At the DD-PBE0 on HSE06 geometries level, the Co(B) defect in cubic boron nitride in No. 216 (charge 0, spin 1, about Cs symmetry, nucleus: B with 4 N at 1.53 to 1.58 Å, 2.6 Å from the atom with the most spin, mean of 2 alike) shows an a_iso(¹¹B) of 1.59 MHz, a dipolar hyperfine coupling T of ¹¹B (A∥ = a_iso + 2T) of 1.30 MHz and a spin density integrated over the atom's Voronoi cell of 0.006 electrons.